Calculated properties

Q: What does r²SCAN with semicore states give for an O atom (bonded to 1 In, 2 Ga and 1 Zn at 1.91 to 2.25 Å) in underdense amorphous InGaZnO₄ of density 4.75 g/cm³ (sample 7, generated by quenching, no defect introduced) (remark: such values missed their lab check; a learned potential made the glass)?
A: The quadrupole coupling C_Q of ¹⁷O is -3.42 MHz.